wurtzite-type Zn0.67Mg0.33O containing Al at 8.33% of cation sites and charge-balancing cation vacancies at 4.17% of cation sites (stress-free, one quasi-random Zn26Mg16Al4O48 cell, single domain) was studied in HSE06 (remark: not checked against measurements), where its stress-form piezoelectric constant (e33) equals 1.52 C m⁻², its stress-form piezoelectric constant (e31) equals -0.56 C m⁻², its stress-form piezoelectric constant (e15) equals -0.41 C m⁻² and its effective e31 of a clamped film equals -1.44 C m⁻².

the reaction RuO3(OH)* + H* → RuO3* + H2O* on the Ru(10-11) surface was studied in RPBE//rev-vdW-DF2 (remark: a bond is so stretched that an adsorbate may be little more than its pieces; the saddle is only one stage's, and another may be higher; the barrier may be far too high, as the path may not begin at the reactant's lowest pose; the path may not begin at the reactant's pose; DFT didn't follow the whole path), where its activation energy E_a (reference: reactants adsorbed separately) equals 1.19 eV.

Within PBEsol + Boltzmann transport with a constant mean free path, RhTi2 [I4/mmm, no. 139] (r2SCAN structure) (remark: the same calculation in r2SCAN missed its lab check) is found to have an apparent carrier conc. n_Hall at 295 K (from magnitude of avg. R_H) of 8.23 ×10²² cm⁻³ and a Hall mobility at 295 K normalized to a 1 nm mean free path of 0.518 cm²/(V s).

The reaction O-H* + SiMe3(NMe2) → O-SiMe3* + HNMe2 (first ligand exchange) on hydroxylated monoclinic ZrO2(-111), with 2.3 terminal OH, 2.3 bridging OH and 2.3 H2O per nm² (1.33 nm² cell) was studied in r2SCAN+rVV10 (remark: this method missed its lab check on barriers), where its activation energy from the adsorbed state equals 0.54 eV, its transition-state energy relative to the separated reactants equals -0.28 eV, its E_a,rev (from adsorbed products) equals 1.08 eV and its largest energy rise from any state to any later state along the reaction coordinate, including product desorption equals 0.65 eV.

Within LAK on r2SCAN geometries, an O atom (bonded to 1 In and 2 Ga; 3.14 Å from the defect) at an O vacancy (charge 0; the missing O was bonded to 4 Ga; nearest metals Ga at 1.8 Å, Ga at 2.1 Å, Ga at 2.3 Å, Ga at 2.3 Å and Ga at 3.2 Å) in amorphous In-Ga oxide (In:Ga = 1:2) (remark: such values missed their lab check; a learned potential made the glass) is found to have a C_Q(¹⁷O) of 3.96 MHz.

One H2 molecule in fluorinated silica glass (SiOF) at 7 at.% F (simulated as Si36F8O68) (at one cell's bottleneck, in a ring of 7 Si and 7 O atoms, centred 2.06 Å from the nearest atom of the undisturbed glass, closest contact H to O 2.37 Å, at the transition state) was studied in r2SCAN+rVV10 (remark: the glass is a bond-switching model), where its highest harmonic frequency of the guest (host atoms fixed) equals 4430 1/cm, its harmonic vibrational frequency of the guest's 2nd highest mode with the glass atoms frozen equals 630 1/cm, its 3rd largest harmonic wavenumber of the guest species with the host immobilized equals 390 1/cm, its 4th highest harmonic frequency of the guest (host atoms fixed) equals 350 1/cm and its 5th highest harmonic frequency of the guest (host atoms fixed) equals 130 1/cm.

the vapor-phase elimination of atomic I from PO2I to give PO2 was studied in ωB97M-V//ωB97X-D3(BJ) (remark: not checked against measurements), where its BDE at 0 K equals 2.10 eV.

The reaction Hf(MeCp)2Me(OMe) → Hf(MeCp)2(OMe)* + Me* (Hf(MeCp)2Me(OMe) = methoxo(methyl)bis(methylcyclopentadienyl)hafnium) on clean (110) surface of molybdenum (1.12 nm² cell, gas at 10 Pa) was studied in transition-state theory on optB88-vdW//r2SCAN+rVV10 (remark: r2SCAN+rVV10 missed its lab check on sticking probabilities; with estimated vibrations), where its common logarithm of the rate coefficient for the reverse process (per second) at 250 °C equals -3.0 and its log10 of the reactive uptake coefficient at 250 °C equals 0.0.

Within PBEsol on r2SCAN geometries, an extra Rh atom in hydrogenated amorphous silicon carbide (SiC:H) with 42% H (charge 0, mean over cells' lowest sites) (remark: not checked against measurements; the glass is a bond-switching model; charge or spin leaves the guest in some cells) is found to have a solution energy with respect to elemental bulk Rh of 0.82 eV and a solution energy with a gas-phase Rh atom as reference of -5.86 eV.

the reaction 12 Al3Ti(s) + [Al(N(CH3)2)3]2(g) → 6 AlN(s) + 12 TiC(s) + 32 Al(s) + 18 H2(g) was studied in r2SCAN+rVV10//rev-vdW-DF2 (remark: this method missed its lab check, putting depositions too far uphill), where its ZPE-uncorrected reaction energy (electronic energies only) equals -12.94 eV, its ΔG_rxn (200 °C, each gas at 1 bar) equals -26.78 eV, its ΔG_rxn (300 °C, each gas at 1 bar) equals -28.79 eV and its ΔG_rxn (400 °C, each gas at 1 bar) equals -30.83 eV.

Within r2SCAN, the O_i defect in RhSi (rhodium monosilicide) [Pnma, no. 62] (another low site, O next to 1 Si and 3 Rh, 1.20 Å from the nearest ideal Si site) is found to have an O vibrational energy ħω (lowest of three modes, frozen host lattice) of 57 meV, an O LVM energy (middle of 3 modes, fixed host) of 58 meV and an energy of the highest of the three local vibrational modes of O in a frozen host lattice of 87 meV.

gaseous AlMe2(C2H4) (name: (ethylene)dimethylaluminium) was studied in ωB97M-V//ωB97X-D3(BJ) (remark: not checked against measurements), where its adiabatic ionisation potential (AIP) equals 6.19 eV.

An In atom (bonded to 5 O; 2.53 Å from the defect) at an O vacancy holding one H (charge -1; as H on metal; the missing O was bonded to 3 In and 1 Zn; nearest metals Zn at 1.8 Å, In at 1.8 Å, In at 2.2 Å, Zn at 2.9 Å and In at 3.2 Å) in amorphous In-Zn oxide (In:Zn = 2:1) was studied in HSE06 on r2SCAN geometries (remark: such values missed their lab check, which had only other elements; a learned potential made the glass; it may ionize in a larger cell; metals trap two of the electrons, and in HSE06 such forms are almost never as stable as charge +1; the sign means little, as η is near 1), where its ¹¹⁵In quadrupole coupling C_Q (eQV_zz/h) equals 77 MHz.

Within r2SCAN, an In atom (bonded to 5 O at 2.06 to 2.29 Å) in amorphous InGaZnO4 of low density (5.53 g/cm³) (defect-free, quenched sample 6) (remark: such values missed their lab check, which had only other elements; a learned potential made the glass) is found to have a ¹¹⁵In quadrupole coupling C_Q (eQV_zz/h) of 221 MHz and a quadrupolar asymmetry of 0.79.

Within PBEsol ΔSCF on r2SCAN+rVV10 geometries, a C atom (in C4F5; bonded to 3 C) of reacted hexafluorobutadiene (split into C5H3F5 (with CH3 from the slab, with no bond to the surface) and F (on Si)) on non-crystalline SiO2 carrying 4.1 Si-CH3 terminations per nm² of surface (coverage 0.69 per nm²) (remark: not checked against measurements; one small patch, and a learned potential made the glass; other products may be lower) is found to have a core-level C 1s binding-energy shift (relative to C bonded to 2 C and F in gaseous C4F6) of -2.64 eV.

one iridium atom adsorbed on a 1T-phase SnS2 monolayer (including any reaction with the surface) was studied in r2SCAN+rVV10 (remark: this method missed its lab check; it reacts with the surface, and a lower structure may well be missing), where its binding energy relative to the free atom (positive = bound) equals 5.68 eV.

Within rev-vdW-DF2, the reaction Ti(CH3)2Cp2* → Ti(CH2)(CH3)Cp2* + H* on Si-terminated C54-TiSi2(111) is found to have a transition-state C–H bond length for the bond being broken of 1.46 angstrom, a modulus of the imaginary harmonic frequency of the transition structure on a rigid slab of 1061 1/cm, a net Bader charge of the adsorbate at the transition state of -0.65 e and a change in forward activation energy on including zero-point energy of -0.10 eV.

aqueous-phase scission of the aluminum–nitrogen bond in Al(OH)2(H2O)-NHAl(OH)2(H2O) (a molecular model for AlN) by H3PO4 (3 further explicit waters, etchant at 1 mol/L, a path on which the metal first binds the new group) was studied in ωB97M-V/C-PCM//B3LYP-D4 (remark: this method missed its lab check; the metal has fewer neighbors than in many solids, so may react far more easily than its film; the metal may hold too few waters; ωB97M-V's barriers on metals are below measured ones; forms with a further bridge, which can be much lower, were left out), where its largest free energy barrier at 25 °C measured from the reactants or any preceding minimum equals 50.4 kJ/mol and its log10 of the reaction rate per bond in 1/s from the Eyring equation at 25 °C with 1 M etchant equals 4.0.

A F_O-S_O pair in monoclinic gallium sesquioxide (charge +1, on the O site with 3 Ga at 1.84 to 1.94 Å, atom: F with 3 Ga at 1.95 to 2.22 Å, part of the defect) was studied in r2SCAN ΔSCF (remark: such values missed their lab check, which had only other elements), where its F 1s BE shift referenced to the fluorine-on-oxygen defect with charge +1 equals -0.13 eV, its initial-state term of ΔE_B(F 1s) (reference: F on the O site, defect charge +1) equals -0.07 eV and its final-state contribution to the F 1s core-level shift relative to F on the O site in charge state +1 equals -0.06 eV.

Within ωB97X-D3(BJ), gaseous GaMe(OAc)⁺ (singlet, cation of: (acetato)(methyl)gallium) is found to have a gallium–carbon distance (centre to ligand) of 1.910 angstrom, a gallium–oxygen distance (centre to ligand) of 1.912 angstrom, an angle subtended at Ga by C and O of 146 degrees and an O-Ga-O bond angle of 69 degrees.

An O atom (neighbours Zn at 1.97 Å (which has 4 O), Zn at 2.00 Å (4 O), Zn at 2.05 Å (4 O), Zn at 2.16 Å (4 O); 1.97 Å from the defect) at an O vacancy (charge +2; the missing O was bonded to 2 In and 2 Zn; nearest metals Zn at 1.8 Å, Zn at 2.4 Å, In at 2.6 Å, Zn at 2.6 Å and In at 2.7 Å) in amorphous In-Zn-O with In:Zn = 1:3 (1 eV broadening, energy scale calibrated to ZnO's measured peak) was studied in LAK with a full core hole on r2SCAN geometries (remark: such values missed their lab check; a learned potential made the glass), where its O K-edge absorption onset at a cross section of 0.25 Mb equals 531.34 eV, its center of gravity of the O K-edge absorption from 528 to 548 eV equals 538.42 eV, its 1st peak energy in O K-XANES (of 4 peaks) equals 533.5 eV, its E_peak (O K-edge XAS, 2nd of 4 peaks) equals 536.4 eV, its O K-edge XAS peak energy E_peak (3rd of 4) equals 542.2 eV and its X-ray absorption peak energy E_p (O K edge, 4th of 4 peaks) equals 546.5 eV.

Within HSE06 on r2SCAN geometries, SiC (carborundum) [P63mc, no. 186] (4H polytype, in uniaxial strain normal to (0001), lateral lattice held) (remark: not checked against measurements) is found to have an ideal strength under uniaxial strain (estimated at the r2SCAN peak strain) of 50.7 GPa.

Within transition-state theory on HSE06-D3(BJ)//r2SCAN+rVV10, H2O adsorbed on a full inhibitor layer of hexanethiol (bound by HexSH + OH* → C6H13S* + H2O; 4.2 per nm²) on OH-terminated amorphous HfO2 (6.7 OH nm⁻²) (1.19 nm² cell) (remark: r2SCAN+rVV10 missed its lab check on layers' densities and losses; one patch of a glass that a learned potential made) is found to have an Arrhenius E_a for molecular desorption at 250 °C of 0.51 eV, a common logarithm of k_des in s⁻¹ for the molecularly adsorbed species leaving intact at 150 °C of 9.9, a common logarithm of k_des in s⁻¹ for the molecularly adsorbed species leaving intact at 250 °C of 11.1, a common logarithm of k_des in s⁻¹ for the molecularly adsorbed species leaving intact at 350 °C of 11.9 and a common logarithm of k_des in s⁻¹ for the molecularly adsorbed species leaving intact at 450 °C of 12.4.

Within scalar-relativistic CCSD(T), an isolated pair of neutral O and Bi atoms (lowest electronic state found, relative to the separate atoms) (remark: not checked against measurements; lacks spin-orbit coupling, which matters here) is found to have a potential energy of interaction with the atoms 0.9 Å apart of 134.4 eV, a potential energy of interaction with the atoms 1 Å apart of 84.38 eV, a potential energy of interaction with the atoms 1.1 Å apart of 51.95 eV, a potential energy of interaction with the atoms 1.2 Å apart of 30.21 eV, a potential energy of interaction with the atoms 1.3 Å apart of 16.31 eV and a potential energy of interaction with the atoms 1.4 Å apart of 7.618 eV.